[rev-vdW-DF2] pristine Cu(111), band of the C-H stretch of CH bonded to two C (4 modes per cell) at the reacting site after the step aniline → NHPh* + H* (aniline dissociates at a bond to H), cell area 0.9 nm² (remark: not checked against measurements; the product may have lower forms): integrated IR absorption intensity per cell, polarised along the surface normal = 2.3 km/mol
[r²SCAN] non-crystalline Ga-Zn oxide of metal composition Ga:Zn = 2:1, Ga atom (bonded to 4 O; 2.06 Å from the defect) at an O vacancy (charge +2; the missing O was bonded to 3 Ga; nearest metals Ga at 1.9 Å, Ga at 1.9 Å, Ga at 2.1 Å, Ga at 3.2 Å and Zn at 3.5 Å) (remark: such values missed their lab check; a learned potential made the glass; includes a lasting rearrangement of the glass; the sign means little, as η is near 1): C_Q (e²qQ/h) of ⁷¹Ga = -18.6 MHz, quadrupolar asymmetry parameter ηQ = 0.98